DFT results

Calculations on Ba5ZnGa2 (I4/mcm, No. 140) with r²SCAN yield a zinc site moment of -0.34 μ_B.

With r²SCAN, we obtain for Mn5FeCo4 (P4/mmm, No. 123) an iron site moment of -2.67 μ_B.

With r²SCAN+U, we obtain for Ba4CoTi2O10 (Cmce) a cobalt site moment of 1.00 μ_B.

With r²SCAN+rVV10, we obtain for Rb2MnNp2Te6 (C2/m, No. 12) a manganese site moment of 4.31 μ_B and a neptunium site moment of 3.56 μ_B.

Calculations on Ag3Mn3VS8 (R-3m, No. 166) with r²SCAN yield a silver site moment of -0.05 μ_B, a manganese site moment of 3.76 μ_B and a vanadium site moment of 1.60 μ_B.

With r²SCAN+U, we obtain for CoPtRuO6 (P-31c, No. 163) a cobalt site moment of -2.51 μ_B, a platinum site moment of 0.15 μ_B, a ruthenium site moment of 1.36 μ_B and an oxygen site moment of 0.16 μ_B.

Calculations on C13H10CuN2O6 (P-1) with r²SCAN+rVV10 yield a copper site moment of 0.66 μ_B.

Calculations on RbMgZnF6 (Imma, No. 74) with r²SCAN yield a zinc site moment of 0.29 μ_B.

Calculations on Co6OF11 (Cm) with r²SCAN+U yield an oxygen site moment of 0.36 μ_B.

Calculations on Rb2UBr6 (P21/c, No. 14) with r²SCAN+U yield a uranium site moment of 1.96 μ_B.

With r²SCAN+U, we obtain for SnMoF6 (C2/m, No. 12) a molybdenum site moment of 1.11 μ_B.

With r²SCAN, we obtain for Ni5Pd12Pt (C2/m, No. 12) a platinum site moment of 0.36 μ_B.